Compound & Symmetry & Case & Theory & Fraction of bulk bonds broken in the ideal cut (bond cutoff 2.97 Å) [%] & Fraction of undercoordinated atoms in the ideal bulk-cut structure [%] \\
\hline
cubic nickel monoaluminide & Pm-3m & freestanding nanowire (growth direction [111], diameter 1.92 nm), wire stoichiometry Al61Ni61, 122 atoms in the 1D unit cell & r2SCAN & 13 & 39 \\